Computed values

| Crystal | Symmetry | Theory | Remark | Result |
|---|---|---|---|---|
| Li (110) on a Mg (0001) substrate | - | r²SCAN+rVV10 | - | work of separation 1.17 J/m²; shortest distance across 2.79 Å; contact potential -0.601 eV |
| CaF2 (111) on a KPrTe2 (0001) substrate | - | r²SCAN+rVV10 | - | work of separation 0.173 J/m²; shortest distance across 2.67 Å; interface dipole 0.173 eV |
| GaAs (110) covered by rhombohedral MoS2 (0001) | - | r²SCAN+rVV10 with HSE06 band edges | - | valence offset (film less substrate) -0.491 eV; conduction offset (film less substrate) -0.386 eV |
| RuB2 (100) on a Ru (0001) substrate | - | r²SCAN+rVV10 | - | work of separation 4.60 J/m²; shortest distance across 2.10 Å; contact potential 0.0265 eV |
| hexagonal CuAlO2 (10-10) on a MgAl2O4 (100) substrate | - | r²SCAN+rVV10 | - | shortest distance across 1.81 Å |
| LaN (100) covered by Ba3V2O8 (01-12) | - | r²SCAN+rVV10 with HSE06 band edges | - | valence offset (film less substrate) -4.13 eV; conduction offset (film less substrate) 0.565 eV |
| Li2HfF6 | P-31m | HSE | - | theoretical band gap 9.90 eV |
| Au (001) bonded to fluorite-type BaF2 (110) | - | r²SCAN+rVV10 | - | spacing 2.99 Å |
| MoTe2/MoSeS heterobilayer | - | r²SCAN+rVV10 | - | binding energy 17.4 meV/Å²; spacing 3.62 Å; interface dipole -0.127 eV |
| Fe2B (101) on an YSF (10-10) substrate | - | r²SCAN+rVV10 | - | shortest distance across 1.99 Å; interface dipole -0.0510 eV |
| RuO2 (110) on a WC (10-10) substrate | - | r²SCAN+rVV10 | - | work of separation 2.17 J/m²; shortest distance across 1.41 Å; contact potential 0.0595 eV |
| cubic GeTe (100) covered by NdS2 (100) | - | r²SCAN+rVV10 with HSE06 band edges | 4f levels left out | valence offset (film less substrate) -1.63 eV; conduction offset (film less substrate) -0.896 eV |
| LaPd3 (100) on a TiRu (110) substrate, lattice match 2 | - | r²SCAN+rVV10 | - | work of separation 3.84 J/m²; shortest distance across 2.61 Å; contact potential 0.169 eV |
| IrMg/amorphous HfO2 interface | - | r²SCAN | a learned potential made the glass; this method failed a lab check: effective work function on HfO₂ | effective work function 3.65 eV |
| NbNi on amorphous ZrO2 | - | r²SCAN with HSE06 band edges | a learned potential made the glass; doubtful | hole barrier 3.90 eV |
| CuInS2 (110) covered by HoNiSb (110) | - | r²SCAN+rVV10 with HSE06 band edges | 4f levels left out | valence offset (film less substrate) 0.734 eV; conduction offset (film less substrate) -0.0403 eV |